{"formula": "Mg2Hg2Te3I2", "sg": "P-4m2", "xc": "r2SCAN+rVV10", "bulk modulus [GPa]": 22}
{"formula": "Tl2AgAl3Si3O12", "sg": "Cc", "xc": "r2SCAN", "bulk modulus [GPa]": 29}
{"formula": "Zr4NbN2", "sg": "I4/mmm", "xc": "PBEsol", "bulk modulus [GPa]": 171}
{"formula": "Y7In3N2", "sg": "Cmmm", "xc": "r2SCAN", "bulk modulus [GPa]": 77}
{"formula": "Tb7P2S6", "sg": "Fm-3m", "xc": "r2SCAN", "bulk modulus [GPa]": 84}
{"formula": "Bi7Mo7O30", "sg": "R3", "xc": "r2SCAN+U", "bulk modulus [GPa]": 44}
{"formula": "Sr2ZnF2", "sg": "I4/mmm", "xc": "r2SCAN", "bulk modulus [GPa]": 37}
{"formula": "V2O5", "sg": "Cc", "xc": "r2SCAN+rVV10", "bulk modulus [GPa]": 42, "observed": "V2O5 (Pmmn): bulk modulus = 50 GPa"}
{"formula": "ordered Mg3As1.5P0.5", "sg": "Ia-3", "xc": "r2SCAN+rVV10", "bulk modulus [GPa]": 57}
{"formula": "CaLaAlSi2", "sg": "Pnma", "xc": "PBEsol", "bulk modulus [GPa]": 70}
{"formula": "Sc6RuN4", "sg": "I4/mmm", "xc": "r2SCAN", "bulk modulus [GPa]": 170}
{"formula": "Ti7TaC8", "sg": "Fm-3m", "xc": "r2SCAN", "bulk modulus [GPa]": 274}
{"formula": "Sn2Sb2Te2Se3", "sg": "P-3m1", "xc": "r2SCAN", "bulk modulus [GPa]": 27}
{"formula": "Ti5Sn3", "sg": "P63/mcm", "xc": "r2SCAN", "bulk modulus [GPa]": 114}
{"formula": "Zr3Cu5ZnIn", "sg": "R3m", "xc": "r2SCAN", "bulk modulus [GPa]": 130}
{"formula": "CsCuPTe2Se", "sg": "P21/c", "xc": "r2SCAN", "bulk modulus [GPa]": 18}